Calculated properties

amorphous SiO2 surface carrying 4.1 × 10¹⁴ OH/cm², band of the rock of SiH2 bonded to I and O (mixed with the skeletal bend at SiH2 bonded to I and O; twist of SiH2 bonded to I and O; one mode per cell) at the reacting site after the step O-H* + SiH2I2 → O-SiH2I* + HI, 1.5 nm² cell by r²SCAN+rVV10 (remark: one small patch, and a learned potential made the glass; the product may have lower forms) -> contribution of the assigned motion to the band 60 %